formula; space group; case; functional; remark; result
SnSi5; P3m1, #156; (11-20) facet, 7.9 Å film with H-terminated surfaces; PBEsol; -; calculated band gap 1.09 eV
Si2N2O; Cmc2_1, #36; (010) facet, 8.3 Å thick film; LDA; doubtful: it includes the strain energy of another functional's geometry; surface energy per unit area 2.35 J/m^2
BaSnF4; P4/nmm, #129; -; PBE+D3(BJ); -; "calculated largest gap near E_F 3.543 eV; calculated gap between the highest occupied and lowest unoccupied levels 3.543 eV"
Si4Ge3Sn; R3m; neutral Si-on-Ge antisite (site 2 of 3), 32-atom cell, from the pure elements; PBE; -; formation energy E_f 0.08 eV
In6P3BiSb2; Cm; -; PBEsol; -; DOS within ~0.4 eV of E_F 0.095 states/eV per atom
MgIn2TiN4; P-6m2, #187; (11-20) facet, 3.5 Å thick film; PBE; -; calculated smallest direct gap 0.643 eV
CuNiTe2; P-3m1, #164; (10-10) facet, 14.3 Å thick film; PBE; -; work function Φ 4.80 eV
Cd2Zn2Se3S; Fmm2, #42; -; PW91; doubtful: it includes the strain energy of another functional's geometry; alloy formation enthalpy from the P-4m2 parent compounds CdZnS2 and CdZnSe2 3.801 meV atom⁻¹
Co; -; film with its surfaces parallel to the (001) planes, about 14 Å thick, with iron in place of the outermost cobalt; PBEsol; -; "⟨d_NN⟩ 2.436 angstrom; vertical height h between the lowest and highest atoms 12.18 angstrom; minimum distance d_min from a substitution site to any atom in the rest of the slab 2.485 angstrom"
MnZnS2; P4/mmm, #123; (110) facet, 9.8 Å thick film; r²SCAN; -; net magnetic moment μ 1.21 μ_B/atom
YSc2N3; P-3m1, #164; (10-10) facet, 11.3 Å thick film; PBEsol; -; "⟨d_NN⟩ 2.134 angstrom; slab thickness between the outermost nuclei 9.774 angstrom; shortest interatomic distance 1.987 angstrom"
HfNb3Ti2C6; C2/m, #12; -; PET-OMat-S (machine-learned potential); -; formation energy per atom -0.74 eV/atom